First-principles data

According to transition-state theory on optB88-vdW//r2SCAN+rVV10, the reaction Al(iBu)3 → Al(iBu)2* + iBu* (Al(iBu)3 = triisobutylaluminium) at a full inhibitor layer of butanethiol (bound by BuSH → C4H9S* + ½ H2; 5.7 per nm²) on clean ruthenium (0001) surface (surface cell area 1.57 nm², p = 10 Pa) (remark: not checked against measurements; a surface atom is drawn up, over an unknown barrier; from a constrained structure, not a true saddle; the final products' energy is unknown; the top may be a constrained point on the way into the layer; with estimated vibrations) has a log10 of the net rate per site in s⁻¹ at 150 °C, for this reaction in the absence of competing ones of -76.0, a log10 of the net rate per site in s⁻¹ at 250 °C, for this reaction in the absence of competing ones of -62.0 and a log10 of the net rate per site in s⁻¹ at 350 °C, for this reaction in the absence of competing ones of -52.4.

According to transition-state theory on optB88-vdW//r2SCAN+rVV10, H2 adsorbed on methylated amorphous SiO2 (a model of SiOCH), with 2.8 Si-CH3 and 1.4 OH per nm², carrying the product of O-H* + Mo(cht)(CO)3 → O-Mo(CO)3(cht·H)* (surface cell area 1.45 nm², p = 10 Pa) (remark: not checked against measurements; one patch of a glass that a learned potential made; the precursor's own reaction is doubtful; the slab may have a lower form) has a log10 of the equilibrium fractional coverage by the intact molecule at 250 °C, ignoring reactions of -7.6.

At the transition-state theory on rev-vdW-DF2//r2SCAN+rVV10 level, the reaction O-H* + Hf(NMe2)4 → O-Hf(NMe2)3* + HNMe2 (Hf(NMe2)4 = tetrakis(dimethylamido)hafnium) at a full inhibitor layer of benzoic acid (bound by PhCOOH + OH* → C7H5O2* + H2O; 5.0 per nm²), less one molecule per cell, on amorphous HfO2 film surface with an areal OH density of 6.7/nm² (surface cell area 1.19 nm², p = 10 Pa) (remark: not checked against measurements; a higher saddle may lie on the way; a surface atom is drawn up, over an unknown barrier; an unconfirmed saddle; one patch of a glass that a learned potential made; the inhibitors move aside, over an unknown barrier; with estimated vibrations) shows a log10 k_fwd (k_fwd in s⁻¹, adsorbed reactant) at 250 °C of -17.7.

According to transition-state theory on optB88-vdW//r2SCAN+rVV10, RuO4 adsorbed on a full inhibitor layer of 1-octanethiol (bound by OctSH → C8H17S* + ½ H2; 5.6 per nm²), less one molecule per cell, on clean TiN(100) surface (surface cell area 1.78 nm², p = 10 Pa) (remark: not checked against measurements; the reference layer relaxed to a lower form; with estimated vibrations) has a log10 of the equilibrium fractional coverage by the intact molecule at 250 °C, ignoring reactions of 0.0.

According to transition-state theory on rev-vdW-DF2//r2SCAN+rVV10, the reaction Hf(NMe2)4 → C8H23HfN4* + H* (by C-H scission; Hf(NMe2)4 = tetrakis(dimethylamido)hafnium) at a full inhibitor layer of butanethiol (bound by BuSH → C4H9S* + H*; 4.4 per nm²) on bare (010) surface plane of NiSi (Pnma indexing, shortest cell edge along b) (surface cell area 1.13 nm², p = 10 Pa) (remark: not checked against measurements; crowded by its periodic images; the slab has a lower form; with estimated vibrations) has an Arrhenius activation energy of the reaction from the adsorbed state at 250 °C of 2.64 eV and a log10 k_fwd (k_fwd in s⁻¹, adsorbed reactant) at 250 °C of -18.5.

At the transition-state theory on rev-vdW-DF2//r2SCAN+rVV10 level, tricarbonyl(trimethylenemethane)ruthenium adsorbed on a full inhibitor layer of 1,2,4-triazole (bound by triazole → C2H2N3* + ½ H2; 5.4 per nm²), less one molecule per cell, on bare Cu(111) (1.48 nm² cell, gas at 10 Pa) (remark: not checked against measurements; the inhibitors move aside, over an unknown barrier; with estimated vibrations) shows a log10 of the equilibrium fractional coverage by the intact molecule at 250 °C, ignoring reactions of -10.3.

According to rev-vdW-DF2//r2SCAN+rVV10, the reaction C8H18O3P* → C8H18O2P* + O* at a full inhibitor layer of octylphosphonic acid (bound by OctPO3H2 → PC8H18O3* + ½ H2; 5.4 per nm²) on bare W(110) (1.48 nm² cell) (remark: r2SCAN+rVV10 missed its lab check on layers' densities and losses; an unconfirmed saddle; the saddle covers only part of the step) has an activation energy of 0.88 eV.

According to r2SCAN+rVV10, the reaction Hf(MeCp)2Me(OMe) → Hf(MeCp)2Me* + OMe* (Hf(MeCp)2Me(OMe) = methoxo(methyl)bis(methylcyclopentadienyl)hafnium) on bare TiSi2(001) in the C54 phase (slab cell with a surface area of 1.57 nm²) (remark: this method missed its lab check on barriers; a lower, reacted state exists; the saddle may be that of another motion; the slab has a lower form) has a surface reaction barrier starting from the adsorbed state of 0.22 eV.

At the transition-state theory on rev-vdW-DF2//r2SCAN+rVV10 level, the reaction [C4H9S]* + MoO2Cl2 → Cl* + [C4H9S]MoO2Cl at a full inhibitor layer of butanethiol (bound by BuSH → C4H9S* + ½ H2; 5.0 per nm²), less one molecule per cell, on Mo(110), with half a layer of O in threefold hollows (2×1) (1.82 nm² cell, gas at 10 Pa) (remark: not checked against measurements; from a constrained structure, not a true saddle; the products lie above the transition state; the reference layer relaxed to a lower form; the separated products may be too high; the top may be a constrained point on the way into the layer; with estimated vibrations) shows a log10 of the net rate per site in s⁻¹ at 250 °C, for this reaction in the absence of competing ones of -2.3, a log10 of the net rate per site in s⁻¹ at 400 °C, for this reaction in the absence of competing ones of -0.6 and a log10 of the net rate per site in s⁻¹ at 550 °C, for this reaction in the absence of competing ones of 0.4.

At the transition-state theory on r2SCAN+rVV10 level, bis(ethylcyclopentadienyl)ruthenium adsorbed on H/Si0.5Ge0.5(100)-(2×1) (two H per dimer, one on each atom) (slab cell with a surface area of 1.22 nm²) (remark: not checked against measurements; one random arrangement of the alloy) shows a k_B T² d ln k_des/dT for molecular desorption at 250 °C of 0.55 eV, a log10 of the desorption prefactor of the molecularly adsorbed species in s⁻¹ at 250 °C of 17.2, a log10 of the first-order rate constant for molecular desorption in s⁻¹ at 150 °C of 10.6, a log10 of the first-order rate constant for molecular desorption in s⁻¹ at 250 °C of 11.9 and a log10 of the first-order rate constant for molecular desorption in s⁻¹ at 350 °C of 12.7.

At the optB88-vdW//r2SCAN+rVV10 level, MoCl5 adsorbed on a full inhibitor layer of butylphosphonic acid (bound by BuPO3H2 + OH* → PC4H10O3* + H2O; 3.4 per nm²) on amorphous MoO3 with an OH density of 4.1 nm⁻², as a model of native Mo oxide (slab cell with a surface area of 1.46 nm²) (remark: not checked against measurements; includes a rearrangement of the surface; one patch of a glass that a learned potential made) shows a molecular ΔE_ads (negative for binding) of -1.28 eV.

According to transition-state theory on rev-vdW-DF2//r2SCAN+rVV10, the reaction O-H* + Ru(EtCp)2 → O-Ru(EtCp)* + EtCpH (Ru(EtCp)2 = bis(ethylcyclopentadienyl)ruthenium) at a full inhibitor layer of aniline (bound by aniline + OH* → C6H6N* + H2O; 3.3 per nm²), less one molecule per cell, on hydroxylated hexagonal La2O3(0001) slab with a surface OH concentration of 10.0 nm⁻² (surface cell area 1.20 nm², p = 10 Pa) (remark: not checked against measurements; other bonds change too; the slab has a lower form; the surface has many forms, and lower ones may exist; with estimated vibrations) has a log10 of the net rate per site in s⁻¹ at 150 °C, for this reaction in the absence of competing ones of -24.4, a log10 of the net rate per site in s⁻¹ at 250 °C, for this reaction in the absence of competing ones of -20.1 and a log10 of the net rate per site in s⁻¹ at 350 °C, for this reaction in the absence of competing ones of -17.1.